Simulation summary

Crystal  Space group  Theory  Total magnetic moment per atom [μ_B/atom]
La5Te7  C2/m  r2SCAN+rVV10  0.0
Ca2Ag7  Cmcm  DFT-r2SCAN  0.0